Simulation summary

| Compound | Symmetry | Functional | Calculated Eg [eV] |
|---|---|---|---|
| Ta₂CN | Cm, no. 8 | r2SCAN | 0.00 |